DFT results

Al/Co-terminated CoAl(110) with adsorbed Al(CH2CHCH2)(C2H5)2 | r2SCAN+rVV10//rev-vdW-DF2 (remark: the same calculation in rev-vdW-DF2 missed its lab check; a bond is so stretched that an adsorbate may be little more than its pieces; the slab's lower magnetic state isn't used) | chemisorption or physisorption energy (negative if bound): -3.08 eV | energy of formation from Al(s), CH4(g) and H2(g): 3.71 eV